First-principles data

Compound; Method; Remark; Ta–N bond length in the adsorbate [Å]; N–H bond length in the adsorbate [Å]
Ta(HCl)(NH)Cl3 adsorbed on N-terminated ε-TaN(10-11); rev-vdW-DF2; some starts fell apart, so it may be short-lived; 2.04; 1.04